Simulation summary

SnCSi6 in Pm, monoclinic
functional: GFN1-xTB (tight binding)
energy of mixing ΔE_mix (reference states: SnSi3 and CSi3, both in space group P3m1): -40.53 meV atom⁻¹

Sn3CSi12 in P3m1, trigonal
functional: vdW-DF2
remark: doubtful: it includes the strain energy of another functional's geometry
energy of mixing ΔE_mix (reference states: SnSi3 and CSi3, both in space group P3m1): 23.00 meV atom⁻¹